Computed values

Within HSE06 ΔSCF on r2SCAN+rVV10 geometries, a C atom (in C4F6; bonded to 2 F and C, and to C of the surface) of reacted hexafluorobutadiene (turned into C5H3F6 (with CH3 from the slab, on Si)) on low-cristobalite SiO₂(101) with surface Si–CH₃ species at an areal density of 4.9 nm⁻² (adsorption density 0.61 nm⁻²) (remark: not checked against measurements; other products may be lower) is found to have a core-level C 1s binding-energy shift (relative to C bonded to 2 F and C in gaseous C4F6) of -1.31 eV.
Within r2SCAN ΔSCF on r2SCAN+rVV10 geometries, a C atom (bonded to 2 H, O and C) of intact adsorbed SiMe3(OEt) on a-HfO₂ functionalized with OH at 6.7 groups/nm² (adsorption density 0.84 nm⁻²) (remark: not checked against measurements; one small patch, and a learned potential made the glass) is found to have a core-level C 1s binding-energy shift (relative to C bonded to 2 H, O and C in gaseous SiMe3(OEt)) of -0.92 eV, an initial-state part of the C 1s shift (relative to C bonded to 2 H, O and C in gaseous SiMe3(OEt)) of 0.35 eV and a final-state (screening) part of the C 1s shift (relative to C bonded to 2 H, O and C in gaseous SiMe3(OEt)) of -1.27 eV.
Within PBEsol ΔSCF on r2SCAN+rVV10 geometries, a C atom (in C4H9O; bonded to 2 H, O and C) of reacted butanal (turned into C4H9O (with H from the slab, on Ru)) on (0001) surface of ruthenium with every fcc hollow occupied by one hydrogen atom (adsorption density 0.99 nm⁻²) (remark: not checked against measurements; other products may be lower) is found to have a core-level C 1s binding-energy shift (relative to C bonded to H, O and C in gaseous butanal, after adding the adsorbate-free surface's work function) of -2.68 eV.
Within PBEsol ΔSCF on r2SCAN+rVV10 geometries, a C atom (in CH3; bonded to 3 H, and to O of the surface) of reacted AlMe2Cl (split into CH3AlCl (on Ir and O) and CH3 (on O)) on Ir(111), with a quarter layer of O in fcc hollows (2×2) (coverage 0.98 per nm²) (remark: not checked against measurements; other products may be lower) is found to have a core-level C 1s binding-energy shift (relative to C bonded to 3 H and Al in gaseous AlMe2Cl, after adding the adsorbate-free surface's work function) of 1.11 eV.
A C atom (in C12H33HfN4; bonded to 3 H and N; one of 4 alike) of reacted Hf(NEtMe)4 (turned into C12H33HfN4 (with H from the slab, on O)) on OH/H-terminated Si(100)-(2×1) (one of each per dimer, all OH on the same side of the dimer row) (adsorption density 0.42 nm⁻²) was studied in PBEsol ΔSCF on r2SCAN+rVV10 geometries (remark: not checked against measurements; other products may be lower), where its core-level C 1s binding-energy shift (relative to C bonded to 3 H and N in gaseous Hf(NEtMe)4) equals -1.29 eV.
A C atom (in C3H7Cl2Si; bonded to 2 H, C and Si) of reacted Si(nPr)Cl3 (split into C3H7Cl2Si (on O) and Cl (with no bond to the surface)) on a-Al₂O₃ functionalized with OH at 7.2 groups/nm² (adsorption density 0.90 nm⁻²) was studied in PBEsol ΔSCF on r2SCAN+rVV10 geometries (remark: not checked against measurements; one small patch, and a learned potential made the glass; the surface is metastable, as it has a lower form; other products may be lower), where its core-level C 1s binding-energy shift (relative to C bonded to 2 H, C and Si in gaseous Si(nPr)Cl3) equals -1.02 eV.
Within RPBE ΔSCF on r2SCAN+rVV10 geometries, a C atom (bonded to H and 2 C) of intact adsorbed acetylacetone (enol) on clean C54-TiSi₂(001) (adsorption density 0.64 nm⁻²) (remark: not checked against measurements; the thin slab distorts; the surface is metastable, as it has a lower form) is found to have a core-level C 1s binding-energy shift (relative to C bonded to H and 2 C in gaseous Hacac, after adding the adsorbate-free surface's work function) of -2.22 eV.
A C atom (in C8H10O2Ru; bonded to 3 H and C; one of 2 alike) of reacted tricarbonyl(2,3-dimethylbutadiene)ruthenium (split into C8H10O2Ru (on Al and Ru) and CO (on Ru)) on bare (110) face of RuAl (adsorption density 1.00 nm⁻²) was studied in PBEsol ΔSCF on r2SCAN+rVV10 geometries (remark: not checked against measurements; other products may be lower; a charge-transfer final state, so the main line may lie higher), where its core-level C 1s binding-energy shift (relative to C bonded to 3 H and C in gaseous Ru(dmbd)(CO)3, after adding the adsorbate-free surface's work function) equals -1.46 eV.
Within RPBE ΔSCF on r2SCAN+rVV10 geometries, a C atom (bonded to 2 C and O) of intact adsorbed hexafluoroacetylacetone (enol) on Mo(110) with one threefold-site O atom per two top-layer Mo atoms (2×1 periodicity) (adsorption density 0.89 nm⁻²) (remark: not checked against measurements; at best metastable, as a reacted form is lower) is found to have a core-level C 1s binding-energy shift (relative to C bonded to O and 2 C in gaseous Hhfac, 1.23, 1.43 and 1.54 Å from its heavy neighbours, after adding the adsorbate-free surface's work function) of -3.40 eV.
A C atom (in C2H6GaO; bonded to 2 H, C and Ga) of the adsorbed product of the step O-GaEt2* + H2O → O-GaEt(OH)* + C2H6 (earlier: GaEt3 binds at O-H and loses Et as C2H6) on hydroxylated wz-ZnO(0001) (5.6 μ-OH nm⁻²) (adsorption density 0.92 nm⁻²) was studied in PBEsol ΔSCF on r2SCAN+rVV10 geometries (remark: not checked against measurements; the slab has an unscreened polarization field; the product may have lower forms), where its core-level C 1s binding-energy shift (relative to C bonded to 2 H, C and Ga in gaseous GaEt3) equals -1.92 eV.
Within r2SCAN ΔSCF on r2SCAN+rVV10 geometries, a C atom (bonded to 3 H and Al; one of 2 alike) of intact adsorbed AlMe2(OiPr) on β-Si₃N₄ (0001) facet functionalized with NH₂ at 6.0/nm² and NH at 6.0/nm² (adsorption density 0.67 nm⁻²) (remark: not checked against measurements) is found to have a core-level C 1s binding-energy shift (relative to C bonded to 3 H and Al in gaseous AlMe2(OiPr)) of -2.41 eV, an initial-state part of the C 1s shift (relative to C bonded to 3 H and Al in gaseous AlMe2(OiPr)) of -1.47 eV and a final-state (screening) part of the C 1s shift (relative to C bonded to 3 H and Al in gaseous AlMe2(OiPr)) of -0.94 eV.
Within PBEsol ΔSCF on r2SCAN+rVV10 geometries, a C atom (bonded to 3 F and C; C-F 1.33 to 1.34 Å, C-C 1.55 Å) of intact adsorbed hexafluoroacetylacetone (enol) on bare a-InGaZnO₄ surface (adsorption density 0.86 nm⁻²) (remark: not checked against measurements; one small patch, and a learned potential made the glass; at best metastable, as a reacted form is lower; a bond of the surface opens) is found to have a core-level C 1s binding-energy shift (relative to C bonded to 3 F and C in gaseous Hhfac, 1.34, 1.34, 1.34 and 1.52 Å from its heavy neighbours) of -1.41 eV.
Within RPBE ΔSCF on r2SCAN+rVV10 geometries, a C atom (in C4F3; bonded to F and C, and to 3 W of the surface) of reacted hexafluorobutadiene (split into 3 × F (on W) and C4F3 (on W)) on clean W(110) surface (adsorption density 0.88 nm⁻²) (remark: not checked against measurements; other products may be lower) is found to have a core-level C 1s binding-energy shift (relative to C bonded to 2 F and C in gaseous C4F6, after adding the adsorbate-free surface's work function) of -5.35 eV.